Compound & Symmetry & Case & Functional & Remark & Result \\
\hline
HfTiN2BrCl & Pm & - & r²SCAN+rVV10 & doubtful: it includes the strain energy of another functional's geometry & energy of mixing from HfTiN2Cl2 and HfTiN2Br2 in the P21/m structure 2.014 meV/atom \\
GaAl2As3 & - & film with its surfaces parallel to the (100) planes, about 8 Å thick ({110} on the underlying cubic axes), with Sb for the outermost As & revPBE & - & electron affinity 3.93 eV \\
IrRhPd2(010) slab & C2/m & 6.8 Å film & DFT (PBEsol) & - & surface energy 2.48 J/m2 \\
SrMn2O4 & C2/c & neutral Vac(Sr) center, 28-atom cell, from the pure elements & DFT (r2SCAN) & doubtful: it includes the strain energy of another functional's geometry & formation energy 8.40 eV \\